HSE06 predicts that Cl on O's site next to N on O's site in monoclinic ZrO2 (space group P21/c) (charge +3, spin 1/2, on the O site with 3 Zr at a mean 2.09 Å and the O site with 3 Zr at a mean 2.09 Å, about C1 symmetry, nucleus: Cl with 4 Zr at 2.45 to 2.97 Å and 3 O at 2.62 to 2.80 Å, part of the defect, 2.99 Å from the atom with the most spin) (remark: the isotropic part lacks core polarization; in a test radical the isotropic part was over 25% off the all-electron value) has a ³⁵Cl isotropic hyperfine coupling constant of 4.07 MHz and an anisotropic HFCC b for ³⁵Cl (A∥ = a<sub>iso</sub> + 2b) of 1.26 MHz.
DD-PBE0 on HSE06 geometries predicts that the Li-Cl pair (LiGa–ClO) in β-Ga<sub>2</sub>O<sub>3</sub> (space group C2/m) (charge 0, spin 1/2, on the Ga site with 4 O at a mean 1.84 Å and the O site with 3 Ga at a mean 1.91 Å, about C1 symmetry, nucleus: Cl with 1 Li at 2.27 Å and 2 Ga at 2.33 to 2.35 Å, part of the defect, 3.01 Å from the atom with the most spin) (remark: the isotropic part lacks core polarization) has a ³⁵Cl isotropic hyperfine coupling constant of 1.98 MHz and an anisotropic HFCC b for ³⁵Cl (A∥ = a<sub>iso</sub> + 2b) of 2.56 MHz.